[HSE06] Al2AsP (P-3m1, No. 164), 2/2 superlattice: formation enthalpy = -0.37 eV atom⁻¹
[LAK] Cs2SnGeI6 (R3m, No. 160), 2/2 superlattice (remark: doubtful: it includes the strain energy of another functional's geometry): formation enthalpy = -1.10 eV atom⁻¹
[PET-OMat-S (machine-learned potential)] GdRuPd (Imma): formation enthalpy = -0.50 eV atom⁻¹
[PBEsol] Mo2FeCoIr4 (Pmmm, No. 47), 2/2 superlattice: formation enthalpy = -0.20 eV atom⁻¹
[AM05] Ta4VW (Pmmm), 1 + 1 superlattice (remark: doubtful: it includes the strain energy of another functional's geometry): formation enthalpy = 0.00 eV atom⁻¹
[PET-OMat-S (machine-learned potential)] Ba2Cu2AsSb (Pmma, No. 51): formation enthalpy = -0.70 eV atom⁻¹
[PET-OMAD-S (machine-learned potential)] SrLiSbTe3 (P21/m, No. 11): formation enthalpy = -0.82 eV atom⁻¹
[TPSS] PdAg2Se (Cmcm) (remark: doubtful: it includes the strain energy of another functional's geometry): formation enthalpy = -0.09 eV atom⁻¹
[r2SCAN] Sc4IrNi2Zn (R-3m, No. 166): formation enthalpy = -0.65 eV atom⁻¹
[r2SCAN] Zr2SiGe (P21/c), 2 + 2 superlattice: formation enthalpy = -0.93 eV atom⁻¹
[SevenNet-l3i5 (machine-learned potential)] FeRuAlP (Pmm2, No. 25), 2/2 superlattice: formation enthalpy = -0.33 eV atom⁻¹
[LDA] Pb2CdSnSe2S2 (Pm, No. 6), 3/3 superlattice (remark: doubtful: it includes the strain energy of another functional's geometry): formation enthalpy = -0.57 eV atom⁻¹
[PBEsol] ZnCdGa2O5 (R3m, No. 160), 1/1 superlattice: formation enthalpy = -1.57 eV atom⁻¹
[rev-vdW-DF2] Mg2RuAg (P4/mmm, No. 123) (remark: doubtful: it includes the strain energy of another functional's geometry): formation enthalpy = -0.05 eV atom⁻¹
[PBEsol] LaZrCo2Si2 (P-3m1, No. 164): formation enthalpy = -0.74 eV atom⁻¹
[MACE-MPA-0 (machine-learned potential)] IrPtSi2 (P21/c, No. 14), 2/2 superlattice: formation enthalpy = -0.72 eV atom⁻¹
[vdW-DF-cx] BaPdAgBiSb (P4/nmm, No. 129), 1/1 superlattice (remark: doubtful: it includes the strain energy of another functional's geometry): formation enthalpy = -0.64 eV atom⁻¹
[PBEsol] Fe3AlSi2 (P4/mmm): formation enthalpy = -0.57 eV atom⁻¹
[PET-OMat-S (machine-learned potential)] HfZrTiAlN (Amm2), 1 + 1 superlattice: formation enthalpy = -0.99 eV atom⁻¹
[OFR2] Hf2Ta2WRu (P4/mmm), 1 + 1 superlattice (remark: doubtful: it includes the strain energy of another functional's geometry): formation enthalpy = -0.27 eV atom⁻¹
[r2SCAN] VPdPt (Pmmm, No. 47), 1/1 superlattice: formation enthalpy = -0.46 eV atom⁻¹
[r2SCAN] Pt2B (Pnnm): formation enthalpy = -0.29 eV atom⁻¹
[r2SCAN] MgZnSi (P42/mmc, No. 131), 1/1 superlattice: formation enthalpy = -0.02 eV atom⁻¹
[SevenNet-l3i5 (machine-learned potential)] CaRu2SiGe (I4mm, No. 107): formation enthalpy = -0.64 eV atom⁻¹